Simulation summary

| crystal | space group | theory | result |
|---|---|---|---|
| rhombohedral FrSbF6 | R-3 | r2SCAN shifted to the HSE06 gap with spin–orbit coupling | refractive index at long wavelengths 1.46; electronic permittivity 2.12; refractive index at 589 nm 1.46; birefringence at long wavelengths 0.008; birefringence at 589 nm 0.008; Abbe number 83 |
| Na2CeMgS4 | P2/m | r2SCAN shifted to the HSE06 gap | refractive index at long wavelengths 2.32; electronic permittivity 5.37; refractive index at 589 nm 2.57; birefringence at long wavelengths 0.234; birefringence at 589 nm 0.357; onset of direct absorption at 1 per μm 2.42 eV |